Simulation summary

In$_4$P$_2$Te$_3$ (space group Imm2), temperature: 300
functional: Boltzmann equation in r2SCAN+rVV10
orientation-averaged phonon thermal conductivity at 300 K from r²SCAN Boltzmann transport calculations: 3.59 W/m·K
lowest directional κ$_L$ at 300 K (r2SCAN+vdW): 2.10 W/m·K
maximum-to-minimum directional phonon thermal conductivity ratio at 300 K from vdW-corrected r²SCAN: 2.8
mean fractional phonon linewidth ⟨Γ/ω⟩ at T = 300 K from vdW-corrected r²SCAN: 0.9 %
ratio of coherence conductivity κ$_c$ to total lattice thermal conductivity κ$_L$ at 300 K (BTE with the r2SCAN functional): 1.53 %

Ba8Au4AsP3 (space group Pm-3m), temperature: 300
functional: Boltzmann equation in r2SCAN+rVV10
orientation-averaged phonon thermal conductivity at 300 K from r²SCAN Boltzmann transport calculations: 1.14 W/m·K
r2SCAN BTE phonon thermal conductivity κ$_{ph}$ in the direction of poorest heat conduction at 300 K: 1.14 W/m·K
lattice thermal conductivity anisotropy ratio κ$_{max}$/κ$_{min}$ at 300 K (BTE, r2SCAN): 1.00
mean ratio of phonon line width to phonon frequency at 300 K (DFT-BTE, r2SCAN): 3.36 %

BiGeTe3 (space group R-3), temperature: 300
functional: Boltzmann equation in r2SCAN+rVV10
orientation-averaged phonon thermal conductivity at 300 K from r²SCAN Boltzmann transport calculations: 1.91 W/m·K
r2SCAN BTE phonon thermal conductivity κ$_{ph}$ in the direction of poorest heat conduction at 300 K: 0.77 W/m·K
lattice thermal conductivity anisotropy ratio κ$_{max}$/κ$_{min}$ at 300 K (BTE, r2SCAN): 3.23
mean ratio of phonon line width to phonon frequency at 300 K (DFT-BTE, r2SCAN): 1.44 %
ratio of coherence conductivity κ$_c$ to total lattice thermal conductivity κ$_L$ at 300 K (BTE with the r2SCAN functional): 4.16 %

Ta$_2$CS$_2$ (space group P3m1), temperature: 300
functional: Boltzmann equation in r2SCAN+rVV10
remark: without scattering by electrons; metallic, and in good metals electrons carry most of the heat; the lattice part leaves out scattering by electrons, so may be too high
orientation-averaged phonon thermal conductivity at 300 K from r²SCAN Boltzmann transport calculations: 39.26 W/m·K

Mg$_{11}$Bi$_2$Ba$_2$Tl$_2$F$_{34}$ (space group P$\bar{1}$), temperature: 300
functional: Boltzmann equation in r2SCAN
orientation-averaged phonon thermal conductivity at 300 K from r²SCAN Boltzmann transport calculations: 1.23 W/m·K
r2SCAN BTE phonon thermal conductivity κ$_{ph}$ in the direction of poorest heat conduction at 300 K: 1.13 W/m·K
lattice thermal conductivity anisotropy ratio κ$_{max}$/κ$_{min}$ at 300 K (BTE, r2SCAN): 1.15
r2SCAN average phonon linewidth-to-frequency ratio at 300 K: 4.6 %
ratio of coherence conductivity κ$_c$ to total lattice thermal conductivity κ$_L$ at 300 K (BTE with the r2SCAN functional): 56.72 %

GaAl$_3$O$_6$ (gallium aluminum oxide) (space group R3), temperature: 300, grain: 20
functional: Boltzmann equation in r2SCAN
orientation-averaged phonon thermal conductivity at 300 K from r²SCAN Boltzmann transport calculations: 18.61 W/m·K
r2SCAN BTE phonon thermal conductivity κ$_{ph}$ in the direction of poorest heat conduction at 300 K: 18.12 W/m·K
lattice thermal conductivity anisotropy ratio κ$_{max}$/κ$_{min}$ at 300 K (BTE, r2SCAN): 1.08
mean ratio of phonon line width to phonon frequency at 300 K (DFT-BTE, r2SCAN): 1.01 %
ratio of coherence conductivity κ$_c$ to total lattice thermal conductivity κ$_L$ at 300 K (BTE with the r2SCAN functional): 2.41 %
average lattice thermal conductivity at 300 K for a grain size of 20 nm (r2SCAN): 5.9 W/m·K

CeHfSbO6 (space group P-31c), temperature: 300
functional: Boltzmann equation in r2SCAN
remark: without scattering by spins
orientation-averaged phonon thermal conductivity at 300 K from r²SCAN Boltzmann transport calculations: 6.64 W/m·K
lattice thermal conductivity along the least conductive direction at 300 K (r2SCAN): 4.90 W/m·K
lattice thermal conductivity anisotropy ratio κ$_{max}$/κ$_{min}$ at 300 K (BTE, r2SCAN): 1.51

AuScO$_2$ (gold scandium oxide) (space group R$\bar{3}$m), temperature: 300
functional: Boltzmann equation in r2SCAN
orientation-averaged phonon thermal conductivity at 300 K from r²SCAN Boltzmann transport calculations: 17.57 W/m·K
r2SCAN BTE phonon thermal conductivity κ$_{ph}$ in the direction of poorest heat conduction at 300 K: 15.43 W/m·K
lattice thermal conductivity anisotropy ratio κ$_{max}$/κ$_{min}$ at 300 K (BTE, r2SCAN): 1.42
mean ratio of phonon line width to phonon frequency at 300 K (DFT-BTE, r2SCAN): 1.65 %
ratio of coherence conductivity κ$_c$ to total lattice thermal conductivity κ$_L$ at 300 K (BTE with the r2SCAN functional): 0.82 %

ZnIn$_2$SnP$_4$ (zinc indium tin phosphide) (space group I$\bar{4}$), temperature: 300, grain: 1000
functional: Boltzmann equation in r2SCAN+rVV10
orientation-averaged phonon thermal conductivity at 300 K from r²SCAN Boltzmann transport calculations: 40.58 W/m·K
r2SCAN BTE phonon thermal conductivity κ$_{ph}$ in the direction of poorest heat conduction at 300 K: 38.63 W/m·K
lattice thermal conductivity anisotropy ratio κ$_{max}$/κ$_{min}$ at 300 K (BTE, r2SCAN): 1.08
mean ratio of phonon line width to phonon frequency at 300 K (DFT-BTE, r2SCAN): 0.33 %
ratio of coherence conductivity κ$_c$ to total lattice thermal conductivity κ$_L$ at 300 K (BTE with the r2SCAN functional): 0.14 %
r2SCAN-BTE mean phonon thermal conductivity κ$_{ph}$ at 300 K with 1000 nm grains: 25.77 W/m·K

SnGeSeS (space group Pmc2$_1$), temperature: 300
functional: Boltzmann equation in r2SCAN+rVV10
orientation-averaged phonon thermal conductivity at 300 K from r²SCAN Boltzmann transport calculations: 2.17 W/m·K
r2SCAN BTE phonon thermal conductivity κ$_{ph}$ in the direction of poorest heat conduction at 300 K: 1.12 W/m·K
lattice thermal conductivity anisotropy ratio κ$_{max}$/κ$_{min}$ at 300 K (BTE, r2SCAN): 3.57
mean ratio of phonon line width to phonon frequency at 300 K (DFT-BTE, r2SCAN): 2.11 %
ratio of coherence conductivity κ$_c$ to total lattice thermal conductivity κ$_L$ at 300 K (BTE with the r2SCAN functional): 2.91 %

calcite-type GaBO3 (space group R-3c), temperature: 300
functional: Boltzmann equation in r2SCAN
orientation-averaged phonon thermal conductivity at 300 K from r²SCAN Boltzmann transport calculations: 17.24 W/m·K
r2SCAN BTE phonon thermal conductivity κ$_{ph}$ in the direction of poorest heat conduction at 300 K: 17.10 W/m·K
lattice thermal conductivity anisotropy ratio κ$_{max}$/κ$_{min}$ at 300 K (BTE, r2SCAN): 1.03
mean ratio of phonon line width to phonon frequency at 300 K (DFT-BTE, r2SCAN): 1.08 %
ratio of coherence conductivity κ$_c$ to total lattice thermal conductivity κ$_L$ at 300 K (BTE with the r2SCAN functional): 2.09 %

chalcopyrite CdGeAs2 (space group I-42d), temperature: 300, grain: 50
functional: Boltzmann equation in r2SCAN
orientation-averaged phonon thermal conductivity at 300 K from r²SCAN Boltzmann transport calculations: 7.33 W/m·K
r2SCAN BTE phonon thermal conductivity κ$_{ph}$ in the direction of poorest heat conduction at 300 K: 7.27 W/m·K
lattice thermal conductivity anisotropy ratio κ$_{max}$/κ$_{min}$ at 300 K (BTE, r2SCAN): 1.03
mean ratio of phonon line width to phonon frequency at 300 K (DFT-BTE, r2SCAN): 1.30 %
ratio of coherence conductivity κ$_c$ to total lattice thermal conductivity κ$_L$ at 300 K (BTE with the r2SCAN functional): 1.63 %
average lattice thermal conductivity at 300 K for a grain size of 50 nm (r2SCAN): 2.3 W/m·K
lab value: thermal conductivity = 4.8 W/(m K)

wurtzite GaSb (space group P63mc), temperature: 300
functional: Boltzmann equation in r2SCAN+rVV10
orientation-averaged phonon thermal conductivity at 300 K from r²SCAN Boltzmann transport calculations: 29.34 W/m·K
r2SCAN BTE phonon thermal conductivity κ$_{ph}$ in the direction of poorest heat conduction at 300 K: 26.69 W/m·K
lattice thermal conductivity anisotropy ratio κ$_{max}$/κ$_{min}$ at 300 K (BTE, r2SCAN): 1.15
mean fractional phonon linewidth ⟨Γ/ω⟩ at T = 300 K from vdW-corrected r²SCAN: 0.5 %
ratio of coherence conductivity κ$_c$ to total lattice thermal conductivity κ$_L$ at 300 K (BTE with the r2SCAN functional): 0.10 %
lab value: GaSb (cubic, F-43m): thermal conductivity = 0.33 W/(cm K) (300 K)

RbTlCdS3 (space group Cc), temperature: 300
functional: Boltzmann equation in r2SCAN+rVV10
orientation-averaged phonon thermal conductivity at 300 K from r²SCAN Boltzmann transport calculations: 0.47 W/m·K
r2SCAN BTE phonon thermal conductivity κ$_{ph}$ in the direction of poorest heat conduction at 300 K: 0.31 W/m·K
lattice thermal conductivity anisotropy ratio κ$_{max}$/κ$_{min}$ at 300 K (BTE, r2SCAN): 1.80
mean fractional phonon linewidth ⟨Γ/ω⟩ at T = 300 K from vdW-corrected r²SCAN: 6.4 %
relative coherence contribution to the lattice thermal conductivity at 300 K (dispersion-corrected r2SCAN): 46 %

ZnAl2SiN4 (space group I-42m), temperature: 300, grain: 20
functional: Boltzmann equation in r2SCAN
orientation-averaged phonon thermal conductivity at 300 K from r²SCAN Boltzmann transport calculations: 70.57 W/m·K
r2SCAN BTE phonon thermal conductivity κ$_{ph}$ in the direction of poorest heat conduction at 300 K: 69.64 W/m·K
lattice thermal conductivity anisotropy ratio κ$_{max}$/κ$_{min}$ at 300 K (BTE, r2SCAN): 1.04
mean ratio of phonon line width to phonon frequency at 300 K (DFT-BTE, r2SCAN): 0.41 %
ratio of coherence conductivity κ$_c$ to total lattice thermal conductivity κ$_L$ at 300 K (BTE with the r2SCAN functional): 0.24 %
average lattice thermal conductivity at 300 K for a grain size of 20 nm (r2SCAN): 11.3 W/m·K

RaLa2ZnTe5 (space group I4/mcm), temperature: 300
functional: Boltzmann equation in r2SCAN
orientation-averaged phonon thermal conductivity at 300 K from r²SCAN Boltzmann transport calculations: 0.55 W/m·K
r2SCAN BTE phonon thermal conductivity κ$_{ph}$ in the direction of poorest heat conduction at 300 K: 0.51 W/m·K
lattice thermal conductivity anisotropy ratio κ$_{max}$/κ$_{min}$ at 300 K (BTE, r2SCAN): 1.11
mean ratio of phonon line width to phonon frequency at 300 K (DFT-BTE, r2SCAN): 4.47 %
ratio of coherence conductivity κ$_c$ to total lattice thermal conductivity κ$_L$ at 300 K (BTE with the r2SCAN functional): 28.24 %

sphalerite (ZnS), temperature: 300
functional: Boltzmann equation in r2SCAN+rVV10
orientation-averaged phonon thermal conductivity at 300 K from r²SCAN Boltzmann transport calculations: 38.64 W/m·K
lowest directional κ$_L$ at 300 K (r2SCAN+vdW): 38.6 W/m·K
lattice thermal conductivity anisotropy ratio κ$_{max}$/κ$_{min}$ at 300 K (BTE, r2SCAN): 1.00
mean ratio of phonon line width to phonon frequency at 300 K (DFT-BTE, r2SCAN): 1.53 %
ratio of coherence conductivity κ$_c$ to total lattice thermal conductivity κ$_L$ at 300 K (BTE with the r2SCAN functional): 1.15 %
lab value: thermal conductivity = 26 W/(m K) (zincblende, 300 K)

CuAsTeSe (space group Pnma), temperature: 300
functional: Boltzmann equation in r2SCAN+rVV10
orientation-averaged phonon thermal conductivity at 300 K from r²SCAN Boltzmann transport calculations: 1.96 W/m·K
r2SCAN BTE phonon thermal conductivity κ$_{ph}$ in the direction of poorest heat conduction at 300 K: 0.84 W/m·K
lattice thermal conductivity anisotropy ratio κ$_{max}$/κ$_{min}$ at 300 K (BTE, r2SCAN): 3.27
mean ratio of phonon line width to phonon frequency at 300 K (DFT-BTE, r2SCAN): 3.05 %
ratio of coherence conductivity κ$_c$ to total lattice thermal conductivity κ$_L$ at 300 K (BTE with the r2SCAN functional): 5.57 %

GdTa$_7$O$_{19}$ (gadolinium tantalum oxide) (space group P$\bar{6}$c2)
functional: Boltzmann equation in r2SCAN
remark: without scattering by spins
orientation-averaged phonon thermal conductivity at 300 K from r²SCAN Boltzmann transport calculations: 2.49 W/m·K

MgZnSe$_2$ (magnesium zinc selenide) (space group R3m), temperature: 300
functional: Boltzmann equation in r2SCAN+rVV10
orientation-averaged phonon thermal conductivity at 300 K from r²SCAN Boltzmann transport calculations: 12.11 W/m·K
lowest directional κ$_L$ at 300 K (r2SCAN+vdW): 10.22 W/m·K
maximum-to-minimum directional phonon thermal conductivity ratio at 300 K from vdW-corrected r²SCAN: 1.3
mean fractional phonon linewidth ⟨Γ/ω⟩ at T = 300 K from vdW-corrected r²SCAN: 0.9 %

TlHg3Cd3GeSb3Se12 (space group R3), temperature: 300
functional: Boltzmann equation in r2SCAN+rVV10
orientation-averaged phonon thermal conductivity at 300 K from r²SCAN Boltzmann transport calculations: 0.22 W/m·K
r2SCAN BTE phonon thermal conductivity κ$_{ph}$ in the direction of poorest heat conduction at 300 K: 0.20 W/m·K
lattice thermal conductivity anisotropy ratio κ$_{max}$/κ$_{min}$ at 300 K (BTE, r2SCAN): 1.30
mean fractional phonon linewidth ⟨Γ/ω⟩ at T = 300 K from vdW-corrected r²SCAN: 6.4 %
relative coherence contribution to the lattice thermal conductivity at 300 K (dispersion-corrected r2SCAN): 64 %

Tl$_2$GaSnAs$_3$O$_{12}$ (space group P2$_1$3), temperature: 300
functional: Boltzmann equation in r2SCAN
orientation-averaged phonon thermal conductivity at 300 K from r²SCAN Boltzmann transport calculations: 1.06 W/m·K
r2SCAN BTE phonon thermal conductivity κ$_{ph}$ in the direction of poorest heat conduction at 300 K: 1.06 W/m·K
lattice thermal conductivity anisotropy ratio κ$_{max}$/κ$_{min}$ at 300 K (BTE, r2SCAN): 1.00
r2SCAN average phonon linewidth-to-frequency ratio at 300 K: 4.8 %
off-diagonal share of κ$_{lat}$ at 300 K with the r2SCAN meta-GGA: 62 %

Al$_2$ZnGeSb$_4$ (space group I$\bar{4}$2m), temperature: 300
functional: Boltzmann equation in r2SCAN
orientation-averaged phonon thermal conductivity at 300 K from r²SCAN Boltzmann transport calculations: 26.46 W/m·K
r2SCAN BTE phonon thermal conductivity κ$_{ph}$ in the direction of poorest heat conduction at 300 K: 26.35 W/m·K
lattice thermal conductivity anisotropy ratio κ$_{max}$/κ$_{min}$ at 300 K (BTE, r2SCAN): 1.01
mean ratio of phonon line width to phonon frequency at 300 K (DFT-BTE, r2SCAN): 0.50 %
ratio of coherence conductivity κ$_c$ to total lattice thermal conductivity κ$_L$ at 300 K (BTE with the r2SCAN functional): 0.30 %

Li5BaYCdBiSb3 (space group P3m1), temperature: 300
functional: Boltzmann equation in r2SCAN
orientation-averaged phonon thermal conductivity at 300 K from r²SCAN Boltzmann transport calculations: 1.08 W/m·K
r2SCAN BTE phonon thermal conductivity κ$_{ph}$ in the direction of poorest heat conduction at 300 K: 0.79 W/m·K
lattice thermal conductivity anisotropy ratio κ$_{max}$/κ$_{min}$ at 300 K (BTE, r2SCAN): 1.54
mean ratio of phonon line width to phonon frequency at 300 K (DFT-BTE, r2SCAN): 5.68 %
ratio of coherence conductivity κ$_c$ to total lattice thermal conductivity κ$_L$ at 300 K (BTE with the r2SCAN functional): 15.85 %